Simulation summary

| Crystal | System | Functional | Remark | Transition-state energy referenced to the reactants at infinite separation [eV] | Reaction barrier from the adsorbed state [eV] |
|---|---|---|---|---|---|
| amorphous SiO2 with 4.1 OH per nm² | reaction O-[C4H12NSi]* + Ru(EtCp)(NC4H4) → O-Ru(NC4H4)* + [C4H12NSi]EtCp (Ru(EtCp)(NC4H4) = (ethylcyclopentadienyl)(pyrrolyl)ruthenium) at a full inhibitor layer of bis(dimethylamino)dimethylsilane (bound by SiMe2(NMe2)2 + H* → SiC4H12N* + C2H7N; 2.1 per nm²), less one molecule per cell,, 1.45 nm² cell | optB88-vdW//r2SCAN+rVV10 | not checked against measurements; from a constrained structure, not a true saddle; one patch of a glass that a learned potential made; the reference layer relaxed to a lower form; the slab has a lower form | 3.58 | 4.95 |